DFT results

According to r2SCAN meta-GGA, RbCuCl3 (rubidium copper chloride) (C2/c, no. 15) has a nearest neighbours (Cu–Cl) of 2.28 Å and a nearest neighbours (Rb–Cl) of 3.35 Å. At the r²SCAN+U shifted to the HSE06 gap level, KNa2UBr6 (potassium sodium uranium bromide) (R3, no. 146) shows an onset of direct absorption at 1 per μm of 3.21 eV, a calculated onset above band gap of 0.02 eV, an onset of direct absorption at 10 per μm of 3.46 eV, a direct absorption at 589 nm of 0.00 per μm and an efficiency of an ideal solar cell 0.5 μm thick by direct absorption of 2.0 %.